Simulation summary

transition-state theory on r2SCAN+rVV10 predicts that the reaction MoCl5 → MoCl4* + Cl* at a full inhibitor layer of acetylacetone (enol) (bound by Hacac + OH* → C5H7O2* + H2O; 3.0 per nm²), less one molecule per cell, on hydroxylated m-ZrO<sub>2</sub>(-111) slab carrying 4.5 bridging OH per nm² (1.33 nm² cell, gas at 10 Pa) (remark: not checked against measurements; an unconfirmed saddle; the reference layer relaxed to a lower form; with estimated vibrations) has a log10 of the reverse rate constant in s⁻¹ (400 °C) of 10.0 and a log10 of the forward rate per site in s⁻¹, ignoring the reverse reaction (400 °C) of 4.1.